{"compound": "Si3N4 with an amorphous structure", "system": "one Ar atom, lowest-energy site in one cell, centered 2.36 Å from the nearest atom of the pristine glass, shortest contact Ar–N 2.57 Å", "method": "r2SCAN on r2SCAN+rVV10 geometries", "remark": "not checked against measurements; a learned potential made the glass", "E(host + dissolved gas) − E(host) − E(free gas) [eV]": 1.73}
{"compound": "Sr dissolved interstitially in amorphous silicon nitride SiN:H with 20% H", "system": "charge state q = 0, lowest-energy site per supercell, averaged over supercells", "method": "HSE06 on r2SCAN geometries", "remark": "not checked against measurements; the glass is a bond-switching model; the guest binds to a flaw of the glass in some cells", "solution energy (atomic Sr reference) [eV]": -3.68}
{"compound": "hydrogenated amorphous SiCN with 39 atomic percent hydrogen (simulated as Si36N22C28H54)", "system": "one CO molecule, lowest-energy site in one cell, centered 2.22 Å from the nearest atom of the pristine glass, shortest contact O–H 2.52 Å", "method": "r2SCAN on r2SCAN+rVV10 geometries", "remark": "not checked against measurements; the glass is a bond-switching model; for the intact gas, which may also react with the glass", "E(host + dissolved gas) − E(host) − E(free gas) [eV]": 0.02}
{"compound": "amorphous SiN:H containing 20 at.% hydrogen (modeled as Si44N62H26)", "system": "one NO molecule, lowest-energy site in one cell, centered 2.97 Å from the nearest atom of the pristine glass, shortest contact N–H 2.44 Å", "method": "rev-vdW-DF2 on r2SCAN+rVV10 geometries", "remark": "not checked against measurements; the glass is a bond-switching model; the search can miss sites where the gas takes an electron or reacts; a lower site may be missing", "E(host + dissolved gas) − E(host) − E(free gas) [eV]": -0.44}
{"compound": "Si2N2O with an amorphous structure", "system": "one He atom, lowest-energy site in one cell, centered 2.75 Å from the nearest atom of the pristine glass, shortest contact He–O 2.76 Å", "method": "r2SCAN+rVV10", "remark": "not checked against measurements; a learned potential made the glass", "E(host + dissolved gas) − E(host) − E(free gas) [eV]": -0.03, "vibrational zero-point contribution to the solution energy E_sol [eV]": 0.03}
{"compound": "Co", "space_group": "Fm-3m", "system": "vacancy-trapped fluorine, FM, F with 9 Co neighbors, vacancy formation energy included, F chemical potential from HF/H2", "method": "RPBE", "remark": "not checked against measurements", "E_sol (no ZPE) [eV]": 3.48, "ZPE-corrected solution energy [eV]": 3.40}
{"compound": "one excess Mg atom in amorphous Si-rich silicon nitride (SiN) hydrogenated to 13 at.% H", "system": "defect charge +2, E_F at mid-gap, mean over cells (lowest-energy site in each)", "method": "DD-PBE0 on r2SCAN geometries", "remark": "not checked against measurements; the glass is a bond-switching model", "solution energy (atomic Mg reference) [eV]": -0.82}
{"compound": "Mo", "space_group": "Im-3m", "system": "rhodium at a substitutional site", "method": "RPBE on r2SCAN geometries", "remark": "not checked against measurements", "E_sol(Rh) vs. bulk Rh [eV]": 0.52}
{"compound": "amorphous sp²-bonded BN", "system": "one Xe atom, at one cell's lowest site, centred 2.82 Å from the nearest atom of the undisturbed glass, closest contact Xe to N 3.09 Å", "method": "r2SCAN+rVV10", "remark": "not checked against measurements; the glass is a bond-switching model", "E(host + dissolved gas) − E(host) − E(free gas) [eV]": 0.36, "vibrational zero-point contribution to the solution energy E_sol [eV]": 0.02}
{"compound": "excess Ir atom in non-crystalline Al2O3", "system": "defect charge +1, E_F at mid-gap, mean over cells (lowest-energy site in each)", "method": "PBEsol on r2SCAN geometries", "remark": "not checked against measurements; a learned potential made the glass; the glass settled further in some cells", "incorporation energy with respect to bulk Ir [eV]": 4.02, "solution energy (atomic Ir reference) [eV]": -4.35}
{"compound": "an extra Mo atom in fluorosilicate glass (SiOF) with 7% F", "system": "charge +1, Fermi level at mid-gap, mean over cells' lowest sites", "method": "DD-PBE0 on r2SCAN geometries", "remark": "not checked against measurements; the glass is a bond-switching model", "solution energy (atomic Mo reference) [eV]": -1.88}
{"compound": "additional Cu atom in phosphosilicate glass (PSG) containing one P atom for every eight Si atoms", "system": "defect charge +1, E_F at mid-gap, mean over cells (lowest-energy site in each)", "method": "HSE06 on r2SCAN geometries", "remark": "not checked against measurements; the glass is a bond-switching model", "solution energy (atomic Cu reference) [eV]": -2.17}
{"compound": "excess Mo atom in non-crystalline W4N", "system": "inserted into the largest voids, then relaxed, average over sites", "method": "RPBE on r2SCAN geometries", "remark": "not checked against measurements; a learned potential made the glass", "incorporation energy with respect to bulk Mo [eV]": 0.85}
{"compound": "Ru", "space_group": "P63/mmc", "system": "Mo on Ru's site", "method": "PBEsol on r2SCAN geometries", "remark": "not checked against measurements", "E_sol(Mo) vs. bulk Mo [eV]": -0.26}
{"compound": "Ni1 Si1", "space_group": "Pnma", "system": "interstitial tungsten", "method": "PBEsol on r2SCAN geometries", "remark": "not checked against measurements; it pushes an atom of Ni off its site", "E_sol(W) vs. bulk W [eV]": 2.73}
{"compound": "W", "space_group": "Pm-3n", "system": "vacancy-trapped fluorine, the lowest of the inequivalent W sites, F next to 3 W, including the vacancy's formation, F taken from F2 gas", "method": "RPBE on rescaled r2SCAN geometries", "remark": "not checked against measurements", "E_sol (no ZPE) [eV]": 2.70, "energy of dissolution (r2SCAN ZPVE included) [eV]": 2.74}
{"compound": "C1 Ta1", "space_group": "Fm-3m", "system": "nitrogen trapped by the carbon vacancy, N uptake from NH3 with H2 evolution, at a site bordered by 6 Ta, counting the cost of creating the vacancy by moving one C to its elemental phase", "method": "r2SCAN+rVV10 on rescaled r2SCAN geometries", "remark": "not checked against measurements", "E_sol (no ZPE) [eV]": 0.08, "energy of dissolution (r2SCAN ZPVE included) [eV]": -0.36}
{"compound": "excess Cu atom in non-crystalline Ru50Zr50", "system": "inserted into the largest voids, then relaxed, average over sites", "method": "RPBE on r2SCAN geometries", "remark": "not checked against measurements; a learned potential made the glass", "incorporation energy with respect to bulk Cu [eV]": 0.11, "insertion energy at the transition state of the easiest hop, with respect to bulk Cu [eV]": 0.74}
{"compound": "N1 V1", "space_group": "P-6m2", "system": "copper substitutional on vanadium, chemical potentials bounded by the elemental phases or spontaneous vacancy formation, competing compounds not considered", "method": "PBEsol on r2SCAN geometries", "remark": "not checked against measurements", "solution energy of Cu under V-rich conditions, relative to bulk Cu [eV]": 4.73, "solution energy of Cu under N-rich conditions, relative to bulk Cu [eV]": 1.98}
{"compound": "excess Mo atom in non-crystalline Ti42C17N41", "system": "inserted into the largest voids, then relaxed, average over sites", "method": "PBEsol on r2SCAN geometries", "remark": "not checked against measurements; a learned potential made the glass", "incorporation energy with respect to bulk Mo [eV]": 0.09}
{"compound": "N1 Ti2", "space_group": "P4_2/mnm", "system": "platinum substitutional on nitrogen", "method": "PBEsol on r2SCAN geometries", "remark": "not checked against measurements", "dissolution energy of Pt with bulk Pt and N2 as reference states [eV]": 6.91}
{"compound": "amorphous SiOₓ with x = 1.75 (modelled as Si40O70)", "system": "one Ar atom, at one cell's lowest site, centred 3.44 Å from the nearest atom of the undisturbed glass, closest contact Ar to O 3.44 Å", "method": "r2SCAN on r2SCAN+rVV10 geometries", "remark": "not checked against measurements; the glass is a bond-switching model", "E(host + dissolved gas) − E(host) − E(free gas) [eV]": -0.09}
{"compound": "porous organosilicate glass (SiCOH) with a CH3:Si ratio of 2:3 (Si27C18O45H54 model)", "system": "one N2 molecule, lowest-energy site in one cell, centered 2.7 Å from the nearest atom of the pristine glass, shortest contact N–H 2.78 Å", "method": "r2SCAN on r2SCAN+rVV10 geometries", "remark": "not checked against measurements; the glass is a bond-switching model", "E(host + dissolved gas) − E(host) − E(free gas) [eV]": -0.04}
{"compound": "excess Rh atom in non-crystalline Ta4N", "system": "inserted into the largest voids, then relaxed, average over sites", "method": "DFT-r2SCAN", "remark": "not checked against measurements; a learned potential made the glass", "incorporation energy with respect to bulk Rh [eV]": -1.15}